When monoclinic MgAg2SiS4 in No. 7 is calculated with r²SCAN+rVV10, the static dielectric constant ε_0 is 7.5.